the transition state for diffusion of H into the Ru(10-10) surface, 1.4 H atoms/nm², between its most stable site up to 2.15 Å deep and that 2.15 to 4.3 Å deep by rev-vdW-DF2 → largest displacement of a host atom 0.15 Å, strain energy of the host lattice 0.38 eV
fluorine atom adsorbed on the Si termination of TaSi$_{2}$(10-12), 1.0 F atoms/nm², most stable site by rev-vdW-DF2 → largest displacement of a host atom 0.15 Å, strain energy of the host lattice 0.12 eV
atomic O on the Si-terminated tetragonal MoSi2(112) surface, the most weakly bound atom of an adsorbed layer of 4.8 O atoms/nm² (4 per cell), with the others left on the surface, most stable site by rev-vdW-DF2 → largest displacement of a host atom (in the cell, from all its O atoms together) 0.41 Å, strain energy of the host lattice (in the cell, from all its O atoms together) 1.50 eV
subsurface N interstitial at the Si-terminated IrSi(011) surface, axes b < a < c, 1.3 N atoms/nm², most stable site up to 2.15 Å deep by rev-vdW-DF2 → largest displacement of a host atom 0.57 Å, strain energy of the host lattice 1.42 eV
transition state for O diffusion into Pd(100), 1.6 O atoms/nm², between its most stable site on the surface and that up to 2.15 Å deep by rev-vdW-DF2 → largest displacement of a host atom 0.84 Å, strain energy of the host lattice 1.15 eV
H adsorbed on Rh(100), 1.7 H atoms/nm², most stable site by rev-vdW-DF2 → largest displacement of a host atom 0.03 Å, strain energy of the host lattice 0.01 eV
transition state for O diffusion into Cu(110), 1.8 O atoms/nm², between its most stable site up to 2.15 Å deep and that 2.15 to 4.3 Å deep by rev-vdW-DF2 → largest displacement of a host atom 0.66 Å, strain energy of the host lattice 1.33 eV
transition state for diffusion of C into the Si-terminated C54-TiSi2(111) surface, axes a < b < c, 1.5 C atoms/nm², between its most stable site on the surface and that up to 2.15 Å deep by rev-vdW-DF2 (remark: the clean surface is partly reconstructed) → largest displacement of a host atom 0.92 Å, strain energy of the host lattice 1.77 eV
the transition state for diffusion of F into the Al/Sc-terminated Al3Sc(111) surface, 1.1 F atoms/nm², between its most stable site up to 2.15 Å deep and that 2.15 to 4.3 Å deep by rev-vdW-DF2 → largest displacement of a host atom 0.42 Å, strain energy of the host lattice 0.79 eV
subsurface C interstitial at the Si-terminated NiSi$_{2}$(111) surface, 2.0 C atoms/nm², most stable site 2.58 to 5.16 Å deep by rev-vdW-DF2 (remark: a whole plane shifted sideways, so it may depend on the slab's size) → largest displacement of a host atom 0.68 Å, strain energy of the host lattice 1.96 eV
the transition state for diffusion of H into the Al-terminated RuAl(100) surface, 1.4 H atoms/nm², between its most stable site on the surface and that up to 2.15 Å deep by rev-vdW-DF2 → largest displacement of a host atom 0.17 Å, strain energy of the host lattice 0.34 eV
O absorbed interstitially just beneath the NiSi(111) surface with Ni/Si termination, axes b < a < c, the most weakly bound atom of an adsorbed layer of 5.2 O atoms/nm² (4 per cell), with the others left on the surface, most stable site up to 2.15 Å deep by rev-vdW-DF2 (remark: the layer reconstructs the surface, and other reconstructions may be lower) → largest displacement of a host atom (in the cell, from all its O atoms together) 1.41 Å, strain energy of the host lattice (in the cell, from all its O atoms together) 2.38 eV